| Crystal | Space group | experiment | Functional | Mass density [g cm⁻³] | Energy relative to competing phases [meV atom⁻¹] | Atomisation energy per atom [eV atom⁻¹] |
|---|---|---|---|---|---|---|
| Cd3PCl3 | P-3m1 | Cd3PCl3 (trigonal, P-3): density = 4.4 g/cm³ (powder, measured density) | r²SCAN+rVV10 | 4.40 | 4 | 2.61 |